Task: estimate the DFT (r2SCAN) result for AgAsSe₂ (R-3m, no. 166) (P = 0.5 GPa) (remark: doubtful: the gap is so narrow that the bands may be crossed or inverted).
Answer: computed Eg 0.10 eV
Measurements on AgAsSe2 (rocksalt (B1), Fm-3m) at ambient pressure find a band gap of 0.9 eV.